Compound	System	Functional	Remark	ΔE_seg for the most stable segregation site, bulk Ru substitutional reference (negative = attractive) [eV]
Ag-doped (11-22)[1-100] symmetric tilt GB in hcp Ru	one solute per 0.95 nm² of boundary area	DFT (PBEsol)	the same calculation in r2SCAN missed its lab check	-0.45